LDA run on rhombohedral In6GaSb7 (R3m), neutral In-on-Sb antisite defect (InSb) (site 2 of 7), 42-atom cell finished: average DOS within approximately ±0.4 eV of the Fermi level = 0.163 states/eV per atom
LDA run on tetragonal ordered Al0.5In0.5 (P4/mmm) finished: average DOS within approximately ±0.4 eV of the Fermi level = 0.428 states/eV per atom
GGA-PBEsol run on Pt2Mo-type VNi2 (Immm), Nb substitutional on vanadium (Nb(V)), under -0.5% of biaxial strain in the (100) plane, 11.1% Nb finished: average DOS within approximately ±0.4 eV of the Fermi level = 0.848 states/eV per atom
GGA-PBEsol run on orthorhombic PtNi2 (Immm) finished: average DOS within approximately ±0.4 eV of the Fermi level = 1.416 states/eV per atom, spin polarization around the Fermi energy = -53.85 %, largest single-site spin moment (m_max) = 0.759 Bohr magnetons
GGA-PBE run on orthorhombic CoNiAl2 (Pmma) finished: average DOS within approximately ±0.4 eV of the Fermi level = 0.544 states/eV per atom
GGA-PBE run on rhombohedral Ta2Nb2C3 (R3m), Hf substitutional on Ta (HfTa) (3-fold site), 1 in 8 finished: average DOS within approximately ±0.4 eV of the Fermi level = 0.363 states/eV per atom
GGA-PBE run on monoclinic ordered Ge1.5Si5.5C (Cm) finished: average DOS within approximately ±0.4 eV of the Fermi level = 0.111 states/eV per atom
GGA-PBEsol run on pyrite-type PtBi2 (Pa-3) (remark: doubtful) finished: average DOS within approximately ±0.4 eV of the Fermi level = 0.354 states/eV per atom
vdW-DF run on tetragonal CsMn2P2 (I4/mmm), neutral missing Mn atom (VMn), 25-atom cell finished: average DOS within approximately ±0.4 eV of the Fermi level = 0.614 states/eV per atom, spin polarization around the Fermi energy = -46.50 %, net spin magnetization integrated over the cell = 15.77 Bohr magnetons, largest single-site spin moment (m_max) = 1.918 Bohr magnetons
PBEsol+D3(BJ) run on tetragonal CuO (cupric oxide) (P42/mmc) finished: average DOS within approximately ±0.4 eV of the Fermi level = 0.568 states/eV per atom
GGA-PBE run on trigonal Ga4Al2N5P (P3m1), neutral missing N atom (VN) (site 3 of 5), 36-atom cell finished: average DOS within approximately ±0.4 eV of the Fermi level = 0.110 states/eV per atom
r²SCAN run on B1 lutetium monosulfide finished: average DOS within approximately ±0.4 eV of the Fermi level = 0.376 states/eV per atom, polycrystalline shear modulus in the Voigt-Reuss-Hill approximation = 48.69 GPa, polycrystalline Young's modulus (Hill) = 127.5 GPa, stiffness matrix element C11 = 280.8 GPa, stiffness matrix element C12 = 26.54 GPa, stiffness matrix element C44 = 22.23 GPa
GGA-PBE run on BaZrAl4Ge4 (P2/m), In substituting for Ge (4-fold site), 25% In finished: average DOS within approximately ±0.4 eV of the Fermi level = 0.427 states/eV per atom
LAK run on hexagonal hafnium diboride, neutral H at an interstitial site (H(i)), under +1.6% of biaxial strain in the (0001) plane, 24-atom cell finished: average DOS within approximately ±0.4 eV of the Fermi level = 0.126 states/eV per atom
r²SCAN run on hexagonal Fe3Rh3SiGe2 (P-6) finished: average DOS within approximately ±0.4 eV of the Fermi level = 0.569 states/eV per atom, spin polarization around the Fermi energy = -64.47 %, largest single-site spin moment (m_max) = 2.966 Bohr magnetons
r²SCAN run on Th3Al2 (P4/mbm) finished: average DOS within approximately ±0.4 eV of the Fermi level = 1.036 states/eV per atom
LDA run on Ni2B (I4/mcm), Cu substituting for Ni, 1 in 16 finished: average DOS within approximately ±0.4 eV of the Fermi level = 0.574 states/eV per atom
vdW-DF-C09 run on Pt3SSe5 (P3m1) finished: average DOS within approximately ±0.4 eV of the Fermi level = 0.241 states/eV per atom
LDA run on Ba2CaOsO6 (Fm-3m), N substituting for O, 16.7% N finished: average DOS within approximately ±0.4 eV of the Fermi level = 0.295 states/eV per atom, net spin magnetization integrated over the cell = 0.000 Bohr magnetons, largest single-site spin moment (m_max) = 0.000 Bohr magnetons
GGA-PBE run on orthorhombic Ag5CuSn2 (Pmm2) finished: average DOS within approximately ±0.4 eV of the Fermi level = 0.277 states/eV per atom
r²SCAN run on monoclinic Zr8C3N5 (Cm) finished: average DOS within approximately ±0.4 eV of the Fermi level = 0.257 states/eV per atom
r2SCAN+D4 run on pyrite copper disulfide, Te substitutional on S (TeS), 12.5% Te finished: average DOS within approximately ±0.4 eV of the Fermi level = 0.508 states/eV per atom
r²SCAN run on AgTe3 (Im-3m) (remark: doubtful) finished: average DOS within approximately ±0.4 eV of the Fermi level = 0.421 states/eV per atom
PBE+D3(BJ) run on trigonal ZrSnS3Te (P3m1) finished: average DOS within approximately ±0.4 eV of the Fermi level = 0.250 states/eV per atom